Calculated properties

HfPt2Au in P4/mmm, No. 123, (110) face, 12.2 Å film by r2SCAN meta-GGA -> WF 4.83 eV
FeB-type ZrGe, (001) face, 10.7 Å film by DFT-LDA -> WF 4.10 eV
TaFeTe2 in P3m1, No. 156, isolated sheet, 3 layers by HSE06+D3(BJ) (remark: doubtful: the cells may be in different spin or electronic states, so their differences needn't come from the stated change) -> WF 4.03 eV
Co3Cu2Al8 in Cmmm, No. 65, (110) face, 13.1 Å film by HSE06 hybrid DFT -> WF 4.21 eV
VFeGa, (110)-cut slab, about 10 Å thick, with In for the outermost Ga by vdW-DF2 -> WF 4.59 eV
Hf2S3Te, Sb on the Te site in a sheet, 1 in 6 by DFT (PBEsol) (remark: doubtful) -> WF 5.06 eV
LaInO in P4/nmm, No. 129, (100) face, 8.1 Å film by r2SCAN meta-GGA -> WF 2.82 eV
Sr2BiF2, (101)-cut slab, about 8 Å thick (on the ordered crystal's own axes), with Cl for the outermost F by DFT (PBEsol) -> WF 2.89 eV
Y2ZnAl in P4/mmm, No. 123, (110) face, 7.5 Å film by r2SCAN meta-GGA -> WF 3.67 eV
ScNbSi in I4/mmm, No. 139, (100) face, 7.7 Å film by mBEEF -> WF 3.63 eV
La2NiAu2 in C2/m, (010) surface, 6.0 Å film by r2SCAN meta-GGA -> WF 3.22 eV
TeSe2, neutral Te vacancy in a sheet, 36-atom cell by r2SCAN meta-GGA -> WF 5.82 eV
NbPt, (100) film, about 9 Å thick, with Ta for the outermost Nb by DFT (PBEsol) -> WF 4.98 eV
BaMgCu in P4/nmm, No. 129, (100) face, 10.8 Å film by DFT (PBEsol) -> WF 2.95 eV
TiRhAs, (110)-cut slab, about 8 Å thick (on the ordered crystal's own axes), with Sb for the outermost As by r2SCAN meta-GGA -> WF 4.24 eV
TaMo3C2N2 in P-6m2, (11-20) surface, 7.2 Å film by HSE06 hybrid DFT -> WF 3.96 eV